Simulation summary

| crystal | space group | system | functional | remark | result |
|---|---|---|---|---|---|
| ferroelectric orthorhombic hafnium oxide | - | point defect C_{O}, lowest-energy configuration for each charge state | HSE06 | the supercell may bias an open shell's anisotropy; a charge isn't stable at this strain; not checked against measurements | change in charged-state formation energy at EF = VBM, q = -1, hydrostatic ΔV/V = +1.5% -103 meV; ΔE_form (+2% biaxial strain, (001) plane, q = -1, EF at VBM) -316 meV |
| Ag at the coincidence interface of Ru(0001) with β-Si3N4(0001) | - | most stable interstitial site, one solute atom per 1.58 nm², matched at 25:3 surface cells, rotated by 30°, Si3N4 strained by 2.6% and 2.6% | r2SCAN | not checked against measurements; an idealized interface, with no sites tried inside the Si3N4 | ΔE_seg (bulk Ru substitutional reference, negative = exothermic segregation) -0.80 eV |
| splitting of SiH3OC(CH3)(CHC(CH3)(O))* on Mo(321) into co-product adsorbates acetylacetonate (acac*) and SiH3* | - | acac: acetylacetonate | harmonic transition-state theory on optB88-vdW//rev-vdW-DF2 | the same calculation in rev-vdW-DF2 missed its lab check on barriers; it probably has a faster way to split | log10 of the reverse rate coefficient in s⁻¹ per surface site at 300 °C, for unit coverages of the reacting species -0.6; log₁₀ of the surface reaction probability per collision from the gas phase at 300 °C 0.0 |
| Ga2O3 in the amorphous phase | - | O atom (neighbours Ga at 1.86 Å (which has 4 O), Ga at 1.87 Å (3 O), Ga at 1.95 Å (5 O); 2.95 Å from the defect) at an O vacancy (charge +1; the missing O was bonded to 3 Ga; nearest metals Ga at 1.7 Å, Ga at 2.5 Å, Ga at 2.6 Å, Ga at 3.6 Å and Ga at 3.6 Å) | r2SCAN | not checked against measurements; a learned potential made the glass; this form is never the stable one in HSE06 | ¹⁷O isotropic hyperfine coupling constant -75.0 MHz; principal ¹⁷O hyperfine coupling constant of smallest magnitude -66.0 MHz; intermediate-magnitude principal value of the ¹⁷O hyperfine tensor -66.4 MHz; ¹⁷O HFC tensor principal value of greatest magnitude -92.5 MHz |
| gaseous Nb(NtBu)(OH)⁻ | - | quartet, anion of: (tert-butylimido)(hydroxo)niobium | ωB97X-D3(BJ) | a ground state's spin is unsure | zero-point vibrational energy 3.730 eV |
| amorphous SiO2 with 4.1 OH per nm² | - | HfCl4 adsorbed on a full inhibitor layer of CF3COOH (bound by CF3COOH + OH* → C2O2F3* + H2O; 3.4 per nm²), less one molecule per cell,, 1.45 nm² cell, gas at 10 Pa | transition-state theory on rev-vdW-DF2//r2SCAN+rVV10 | not checked against measurements; one patch of a glass that a learned potential made; the slab has a lower form; with estimated vibrations | log₁₀ of the equilibrium fractional surface coverage of the undissociated molecule at 250 °C, reactions excluded -7.7 |
| HF2⁻-induced splitting of SiH3-SnH3 (SiGeSn model cluster) at its Si–Sn bond under aqueous conditions | - | associative pathway, 3 additional explicit waters, etchant concentration 1 mol/L | DLPNO-CCSD(T)/CBS//B3LYP-D4 plus ωB97M-V/SMD solvation | this method missed its lab check | G_rel of the reactant complex (RC) at 25 °C, with the infinitely separated reactants set to zero 31.3 kJ mol⁻¹; activation free energy from the separated reactants to the first transition state (Si–F bond formation) at 25 °C 65.2 kJ mol⁻¹; free energy of intermediate 1 (adduct) at 25 °C with respect to the separated reactants 42.9 kJ mol⁻¹; relative Gibbs energy ΔG of INT2 (bond cleaved, incoming group bound to the central atom, 25 °C, separated reactants as zero) 41.8 kJ mol⁻¹; ΔG(isolated reactants → IM3) at 25 °C (bond broken and new group on the center in IM3) 41.3 kJ mol⁻¹; free energy of the H-transfer transition state TS4 relative to the isolated reactants at 25 °C 53.0 kJ mol⁻¹ |
| hexagonal lanthanum oxide | - | point defect Nb_{La} | r2SCAN with HSE06 band edges | a further charge may be stable | most positive stable charge 2 e; minimum stable charge q_min -2 e |
| the gas-phase abstraction Zn(CH3)2 + OH → Zn(CH2)(CH3) + H2O | - | - | CCSD(T)//ωB97X-D3(BJ) | - | molar reaction enthalpy ΔrH at T = 298 K -75.3 kJ mol⁻¹ |
| reaction Ru(tmm)(CO)* → Ru(tmm)* + CO* on Ru(10-15) | - | tmm: trimethylenemethane | harmonic transition-state theory on optB88-vdW//rev-vdW-DF2 | the same calculation in rev-vdW-DF2 missed its lab check on barriers | log10(kf/s⁻¹) at 200 °C 10.4; log10(kf/s⁻¹) at 300 °C 10.9; log10(kf/s⁻¹) at 400 °C 11.2; log10 of the reverse rate coefficient in s⁻¹ per surface site at 300 °C, for unit coverages of the reacting species 11.1 |
| β-Si3N4 | P63/m | C on N's site next to interstitial H, charge -1, spin 1/2, on the N site with 3 Si at a mean 1.74 Å, about Cs symmetry, nucleus: Si with 4 N at 1.71 to 1.73 Å, 3.11 Å from the atom with the most spin, mean of 2 alike | HSE06 | this charge is never the stable one; the isotropic part lacks core polarization | Fermi-contact hyperfine coupling a for silicon-29 -90.0 MHz; anisotropic HF interaction constant b for ²⁹Si (defined by A∥ = a + 2b) -3.96 MHz |
| Bi single atom on defective free-standing graphene with one C vacancy | - | - | RPBE on r2SCAN+rVV10 geometries | not checked against measurements | activation energy for penetration of the sheet from the site where it lands 7.23 eV |